First-principles data

β-Si3N4, defect pair of H in an interstitial position and a N-site vacancy (H_i–V_N), charge +2, Cs symmetry, atom: the defect's H, with 2 Si as neighbours
functional: r²SCAN
bond angle Si-H-Si: 136 degrees